DFT results

formula  space group  method  remark  volume [Å³ per atom]
FeKO$_{6}$Pb$_{2}$  R3  LDA  not the ground state; doubtful: it relaxed to a cell whose proportions differ from the given one's by over 8%  13.4